r2SCAN+rVV10 gives the reaction [C4H10N]* + Mo(CO)6 → [C4H10N]Mo(CO)5* + CO at a full inhibitor layer of butylamine (bound by BuNH2 → C4H10N* + ½ H2; 5.6 per nm²), less one molecule per cell, on bare TiN(100) (1.78 nm² cell) (remark: not checked against measurements) an energy of the adsorbed products relative to the separated reactants of 0.33 eV and an overall energy change of reaction from isolated reactants to isolated products of 0.45 eV.